hexagonal antiperovskite Ba3BiN
functional: DFT-PBE
calculated density: 6.05 g/cm³
energy above the convex hull of competing phases: -121 meV/atom
atomisation energy per atom: 3.53 eV atom⁻¹

CsLi2FeF6 [Immm, orthorhombic]
functional: r2SCAN+U
calculated density: 3.62 g/cm³
energy above the convex hull of competing phases: 41 meV/atom

K2CoF6 [Fm-3m, cubic]
functional: DFT-HSE06
calculated density: 2.99 g/cm³

cesium antimony chloride (Cs3Sb2Cl9) [R3m, rhombohedral]
functional: r2SCAN+rVV10
calculated density: 3.63 g/cm³
energy above the convex hull of competing phases: 11 meV/atom
atomisation energy per atom: 3.12 eV atom⁻¹

LiMg2AuF8 [P1]
functional: DFT-r2SCAN
calculated density: 4.55 g/cm³
energy above the convex hull of competing phases: 91 meV/atom
atomisation energy per atom: 4.07 eV atom⁻¹

rhombohedral Gd2Co7
functional: DFT-r2SCAN
calculated density: 9.24 g/cm³
energy above the convex hull of competing phases: 2 meV/atom
atomisation energy per atom: 4.65 eV atom⁻¹
N(EF): 0.97 per eV per atom

MnScO2F [Cc, monoclinic]
functional: BEEF-vdW
calculated density: 3.99 g/cm³

ZrNbAl [P6_3/mmc, hexagonal]
functional: DFT-r2SCAN
calculated density: 6.26 g/cm³
atomisation energy per atom: 5.53 eV atom⁻¹
N(EF): 0.303 per eV per atom

CsScS2 [R-3m, rhombohedral]
functional: DFT-PBE
calculated density: 3.84 g/cm³
energy above the convex hull of competing phases: -103 meV/atom
atomisation energy per atom: 4.44 eV atom⁻¹

Eu2Si2O7 [C2/m]
functional: DFT-r2SCAN
calculated density: 5.23 g/cm³
energy above the convex hull of competing phases: 21 meV/atom
atomisation energy per atom: 6.20 eV atom⁻¹
observed: Eu2Si2O7 (type E (orthorhombic)): density = 5.22 g/cm³ (powder, 293 K, pycnometer)

Ti2CdH2 [I4/mmm, tetragonal]
functional: rev-vdW-DF2
calculated density: 6.03 g/cm³
N(EF): 0.766 per eV per atom

Mn2WMoO6 [P1, triclinic]
functional: r2SCAN+U
calculated density: 6.95 g/cm³

K2FeS2F [P-3m1]
functional: DFT-r2SCAN
calculated density: 2.97 g/cm³
energy above the convex hull of competing phases: 149 meV/atom
atomisation energy per atom: 3.71 eV atom⁻¹

TiCoB [Pnma]
functional: DFT-r2SCAN
calculated density: 6.37 g/cm³
energy above the convex hull of competing phases: 77 meV/atom
atomisation energy per atom: 5.82 eV atom⁻¹
N(EF): 0.54 per eV per atom

TiFeCo4Si2 [I4_1/amd, tetragonal]
functional: DFT-r2SCAN
calculated density: 7.25 g/cm³
energy above the convex hull of competing phases: 24 meV/atom
atomisation energy per atom: 5.23 eV atom⁻¹
N(EF): 0.28 per eV per atom

Th6ScHg3 [P6_3mc, hexagonal]
functional: DFT-r2SCAN
calculated density: 11.29 g/cm³
energy above the convex hull of competing phases: 122 meV/atom
atomisation energy per atom: 4.21 eV atom⁻¹
N(EF): 1.22 per eV per atom

zircon-type thorium germanate
functional: DFT-r2SCAN
calculated density: 7.09 g/cm³
energy above the convex hull of competing phases: -9 meV/atom
atomisation energy per atom: 6.55 eV atom⁻¹
observed: density = 7.16 g/cm³ (zircon (β), X-ray density)

CsTl2I2Cl [I4/mmm, tetragonal]
functional: r2SCAN+rVV10
calculated density: 5.52 g/cm³
energy above the convex hull of competing phases: 43 meV/atom
atomisation energy per atom: 2.84 eV atom⁻¹

NaZnSb [P63mc]
functional: DFT-r2SCAN
calculated density: 5.16 g/cm³
energy above the convex hull of competing phases: 6 meV/atom
atomisation energy per atom: 2.11 eV atom⁻¹

CrNiSi [Imma, orthorhombic]
functional: DFT-r2SCAN
calculated density: 6.43 g/cm³
atomisation energy per atom: 4.68 eV atom⁻¹
N(EF): 0.092 per eV per atom

AgRhTiS4 [Imma]
functional: DFT-r2SCAN
calculated density: 4.83 g/cm³
energy above the convex hull of competing phases: 21 meV/atom
atomisation energy per atom: 4.43 eV atom⁻¹

aluminum monoselenide (AlSe) [R3m, rhombohedral]
functional: r2SCAN+rVV10
calculated density: 3.52 g/cm³
energy above the convex hull of competing phases: 7 meV/atom
atomisation energy per atom: 4.04 eV atom⁻¹

Ru2TlGe2 [I4/mmm]
functional: DFT-r2SCAN
calculated density: 10.26 g/cm³
energy above the convex hull of competing phases: 271 meV/atom
atomisation energy per atom: 4.43 eV atom⁻¹
N(EF): 0.83 per eV per atom

Al5S2Cl [P3m1, trigonal]
functional: r2SCAN+rVV10
calculated density: 2.28 g/cm³
energy above the convex hull of competing phases: 388 meV/atom
atomisation energy per atom: 3.72 eV atom⁻¹
N(EF): 0.23 per eV per atom

LiMgH4 [R-3m, rhombohedral]
functional: DFT-r2SCAN
calculated density: 1.23 g/cm³
energy above the convex hull of competing phases: 305 meV/atom
atomisation energy per atom: 2.09 eV atom⁻¹
N(EF): 0.13 per eV per atom

KNaV2O6 [C2, monoclinic]
functional: r2SCAN+U
calculated density: 2.78 g/cm³
energy above the convex hull of competing phases: 33 meV/atom

zinc cadmium selenocyanate (CdZn(SeCN)4) [I-4, tetragonal]
functional: DFT-r2SCAN
calculated density: 3.21 g/cm³
energy above the convex hull of competing phases: 346 meV/atom
atomisation energy per atom: 4.34 eV atom⁻¹
observed: density = 3.338 g/cm³ (tetragonal, single crystal, X-ray density)

Li2Mn3O6 [C2/m, monoclinic]
functional: r2SCAN+U
calculated density: 4.41 g/cm³
energy above the convex hull of competing phases: 50 meV/atom
N(EF): 0.17 per eV per atom

La3Rh3CdPb2 [Amm2]
functional: DFT-r2SCAN
calculated density: 9.72 g/cm³
energy above the convex hull of competing phases: 20 meV/atom
atomisation energy per atom: 4.58 eV atom⁻¹
N(EF): 0.65 per eV per atom

Si2ON2 [Cmc21]
functional: DFT-r2SCAN
calculated density: 2.79 g/cm³
atomisation energy per atom: 6.15 eV atom⁻¹
observed: density = 2.81 g/cm³ (orthorhombic, theoretical (full) density)

YPtSi [Pnma, orthorhombic]
functional: r2SCAN+rVV10
calculated density: 9.36 g/cm³
energy above the convex hull of competing phases: 8 meV/atom
atomisation energy per atom: 6.38 eV atom⁻¹
N(EF): 0.40 per eV per atom

Li3CuF6 [R-3, rhombohedral]
functional: DFT-r2SCAN
calculated density: 3.30 g/cm³
atomisation energy per atom: 3.98 eV atom⁻¹